First-principles data

| Compound | Case | Method | Remark | Result |
|---|---|---|---|---|
| ZnSe | substitutional Sb impurity at the Se site | r²SCAN | - | Q_Bader(Sb), q = -1 -0.53 e |
| the reaction Ta(CH3C(CH2)CH3)Br4* → TaBr4* + CH3C(CH2)CH3* on Al-terminated Al3Ta(110) | - | optB88-vdW//rev-vdW-DF2 | the same calculation in rev-vdW-DF2 missed its lab check | activation energy (Ea) relative to the adsorbed reactant state 0.38 eV |
| isolated slab with 8 metal-atom layers built from bulk non-polar Pbcn HfO₂ in the (100) orientation | 4.9 x 5.7 x 5.2 Å reference cell for hkl, uncovered surfaces | r2SCAN+rVV10 | not checked against measurements | surface energy (mean of both faces) 2.35 J/m2; energy measured from that of the bulk P21/c monoclinic structure 664.3 meV per cation; polymorph energy of the bulk from which the slab was cut, measured from the monoclinic (P21/c) bulk 120.4 meV per cation; absolute electrostatic potential energy difference between the vacuum regions on either side of the slab 0.00 eV |
| pristine Mo(110) compared with an amorphous Si₃N₄ surface carrying 4.3 NH₂ and 4.3 NH groups per nm² | initial uptake of bis(ethylbenzene)molybdenum after the inhibitor aniline (100 Pa; a full layer wherever it stays), gas-phase precursor at a pressure of 10 Pa | transition-state theory on rev-vdW-DF2//r2SCAN+rVV10 (no better than guessing on published processes) | this method missed its lab check on sticking probabilities; first steps on ideal surfaces, not a film's selectivity; one patch of a glass that a learned potential made; the slab has a lower form; this approach missed its lab check on selectivity; uptake on Mo(110) is rough; uptake on Si3N4 is rough | lg of the substrate-to-substrate uptake rate ratio, Mo(110) divided by Si₃N₄, T = 150 °C -7.7; lg of the substrate-to-substrate uptake rate ratio, Mo(110) divided by Si₃N₄, T = 250 °C -6.1; lg of the substrate-to-substrate uptake rate ratio, Mo(110) divided by Si₃N₄, T = 350 °C -4.9 |
| Ru(DMPD)(EtCp)/N₂O thermal ALD process for Ru on Ru(0001) | doses: 10 Pa for 2 s then 100 Pa for 10 s, with 5 s purges, dmpd: 2,4-dimethylpentadienyl | a mean-field microkinetic model on optB88-vdW//rev-vdW-DF2 (worse than guessing on published processes) | this model missed its lab check; the model has no sink for the precursor's carbon, so any that stays limits growth | minimum ALD-window substrate temperature (50–400 °C scanned) 325 °C |
| C-type Y₂O₃ | substitutional C impurity at the O site | HSE | a further charge may be stable | maximum stable charge state 4 e; lowest stable defect charge state -2 e |
| Ni(dmap)2 adsorbed on Ni(111) | dmap: 1-dimethylamino-2-propoxide | rev-vdW-DF2 | - | shortest bond between an Ni atom of the adsorbate and an Ni atom of the surface 2.47 Å; shortest O-Ni distance (adsorbate O, surface Ni) 1.97 Å; max. C-C bond length (adsorbate) 1.53 Å; Ni–O bond distance in the adsorbate 1.89 Å; C–O bond distance in the adsorbate 1.44 Å; Ni–N bond distance in the adsorbate 2.30 Å |
| transition state of the gas-phase reaction Hf(CH3O)3Cp + HOSiH2OSiH2OH → Hf(OSiH2OSiH2OH)(CH3O)3 + CpH | singlet path; second reactant: a molecular model of a pair of neighbouring silanols; surface modeled: silica | ωB97X-D3(BJ) | another of the model's groups binds in the highest saddle, which may lie too low | breaking Hf–C bond length 2.69 Å; breaking-bond Hf-C MBO 0.51; breaking H–O bond length 1.25 Å; breaking-bond H-O MBO 0.36; Hf···O separation in the nascent bond 2.16 Å; Mayer bond order of the forming Hf-O bond 0.53 |
| the gas-phase dissociative ionization e⁻ + Mn(MeCp) → Mn⁺ + MeCp + 2 e⁻ | - | PBE0-D3(BJ)//ωB97X-D3(BJ) | not checked against measurements | Eth (thermochemical, 0 K) 9.60 eV |
| (111) face of germanium capped with hydrogen atoms | reaction SiHCl3(g) + H* → SiHCl2* + HCl(g) (exchange with a surface group; the two bonds swap partners) at a surface Ge atom, 1.25 nm² surface cell | ωB97M-V//r2SCAN+rVV10 | not checked against measurements | activation energy from the adsorbed state 2.27 eV; ETS − E(separated reactants) 1.96 eV; Eb,rev referenced to the adsorbed products 1.75 eV; effective energy barrier including the desorption step (largest climb from any state to any later state) 2.27 eV |
| Cl-covered Si(001)-2×1 | band of the rock of GeH3 bonded to Ge (2 modes per cell) at the reacting site after the step GeH4(g) + Cl* → GeH3* + HCl(g) (at a surface Ge atom next to Si), 2.4 nm² cell | GGA-PBEsol | not checked against measurements; the product may have lower forms; rough, from few k-points | IR intensity per cell summed over both in-plane directions 24 km/mol |
| the reactant complex of the gas-phase abstraction ReF6 + SiH3 → ReF5 + SiH3F | triplet | ωB97X-D3(BJ) | - | molar entropy at 298 K and 1 bar referenced to the isolated reactants -77.2 J/(mol K); q_Hirshfeld (first reactant fragment) 0.03 e; net spin population (α − β) on the first reactant moiety 1.02 |
| amorphous InGaZnO₄ with a low mass density of 5.53 g cm⁻³ | O atom (of a hydroxyl; neighbours Zn at 2.19 Å (which has 4 O), In at 2.20 Å (5 O), In at 2.28 Å (6 O); H at 0.971 Å; 0.97 Å from the defect) at an O vacancy holding two H (charge +2; as one H on metal and a hydroxyl; the missing O was bonded to 1 In and 2 Ga; nearest metals Ga at 1.7 Å, In at 2.2 Å, Ga at 2.5 Å, Zn at 3.0 Å and Ga at 3.5 Å) | HSE06 ΔSCF on r2SCAN geometries | a learned potential made the glass; without the cell's charged background, about 0.2 eV higher per unit of positive charge | O 1s core-level binding energy shift relative to the O average in the defect-free film 2.05 eV |
| grain boundary diffusion of Re along the Σ5 (210)[001] symmetric tilt grain boundary in fcc Ir | - | GGA-PBEsol | the same calculation in r2SCAN missed its lab check | Ea along [001], with any defect formation energy included 3.38 eV; Ea along [12̄0], with any defect formation energy included 3.54 eV |
| amorphous gallium-zinc oxide (5:1 Ga:Zn) | O atom (bonded to 3 Ga at 1.85 to 1.92 Å), defect-free, melt-quenched sample 1 | LAK on r2SCAN geometries | such values missed their lab check; a learned potential made the glass | C_Q (e²qQ/h) of ¹⁷O 5.69 MHz |
| gas-phase reaction [Zn(NHMe)2]2 → 2 Zn(NHMe)2 | - | ωB97M-V//PBE0-D3(BJ) | not checked against measurements | ΔH_diss at 298 K 146.2 kJ/mol; Gibbs free energy change of the reaction at 298 K and 1 bar 89 kJ/mol; Gibbs free energy change of the reaction at 500 K and 1 bar 49 kJ/mol; Gibbs free energy change of the reaction at 700 K and 1 bar 10 kJ/mol |